Calculated properties

gas-phase dissociative ionization e⁻ + Te(vinyl)Cl → TeCl⁺ + C2H3 + 2 e⁻ by B2GP-PLYP-D3(BJ)//ωB97X-D3(BJ) (remark: not checked against measurements) → thermochemical threshold Eth(0 K) 11.43 eV
the gas-phase dissociative ionization e⁻ + AlMe2(OtBu) → AlMe(OtBu)⁺ + CH3 + 2 e⁻ by r2SCAN-D4//ωB97X-D3(BJ) (remark: not checked against measurements) → thermochemical threshold Eth(0 K) 9.55 eV
the gas-phase dissociative electron attachment e⁻ + SiHFClI → SiHFI + Cl⁻ by B2GP-PLYP-D3(BJ)//ωB97X-D3(BJ) (remark: not checked against measurements) → thermochemical threshold Eth(0 K) 1.16 eV
gas-phase dissociative ionization e⁻ + SiEtCl → SiCl⁺ + C2H5 + 2 e⁻ by PBE0-D3(BJ)//ωB97X-D3(BJ) (remark: not checked against measurements) → thermochemical threshold Eth(0 K) 10.29 eV